{"compound": "SbAl4N2As3", "space_group": "I-4m2", "method": "WC", "remark": "doubtful", "average DOS within approximately ±0.2 eV of the Fermi level [states/eV per atom]": 0.320}
{"compound": "Pd2Mo3", "space_group": "I4/mmm", "method": "r2SCAN", "average DOS within approximately ±0.2 eV of the Fermi level [states/eV per atom]": 0.839}